SrF2 (strontium fluoride) (Fm-3m), C1 fluorite lattice, fully relaxed shear along [11-2] on the (111) plane by r²SCAN (remark: past the first instability in r2SCAN) → length of the most stretched Sr–F bond at 24.5% shear strain 2.699 Å, length of the most stretched Sr–F bond at 28% shear strain 2.746 Å, length of the most stretched Sr–F bond at 31.5% shear strain 2.835 Å, length of the most stretched Sr–F bond at 32.4% shear strain 2.864 Å, length of the most stretched Sr–F bond at 33.2% shear strain 2.918 Å, length of the most stretched Sr–F bond at 35% shear strain 3.028 Å